Simulation summary

We ran transition-state theory on rev-vdW-DF2//r2SCAN+rVV10 on the reaction AlMe* → Al* + Me* (further dissociation; following AlMe3 → AlMe2* + Me* and then AlMe2* → AlMe* + Me*; the grafted Al is bonded to three Co of the surface) on clean (0001) surface of Co (0.84 nm² cell) (remark: not checked against measurements) and found that its log10 of the rate constant of crossing the barrier in s⁻¹ (100 °C) is -4.1, its log10 of the rate constant of crossing the barrier in s⁻¹ (200 °C) is -0.7, its log10 of the rate constant of crossing the barrier in s⁻¹ (300 °C) is 1.5 and its log10 of the rate constant of crossing the barrier in s⁻¹ (400 °C) is 3.0.